DFT results

[AM05] VW [Fd-3m], (111)-oriented surface, film 14.1 angstroms in thickness: average DOS within approximately ±0.2 eV of the Fermi level = 0.930 states/eV per atom
[MS-PBEl] Y3Ag3Si2Ge [P-62m], (10-10)-oriented surface, film 12.1 angstroms in thickness: average DOS within approximately ±0.2 eV of the Fermi level = 0.254 states/eV per atom
[r²SCAN+rVV10] MnFe2Ni [P3m1], (11-20)-oriented surface, film 7.3 angstroms in thickness: average DOS within approximately ±0.2 eV of the Fermi level = 0.755 states/eV per atom, spin polarisation of the electronic states near the Fermi level = -57.02 %, highest spin magnetic moment among all atomic sites = 4.209 Bohr magnetons
[HISS] Nb5In2 [C2/m], (001)-oriented surface, film 14.7 angstroms in thickness: average DOS within approximately ±0.2 eV of the Fermi level = 0.695 states/eV per atom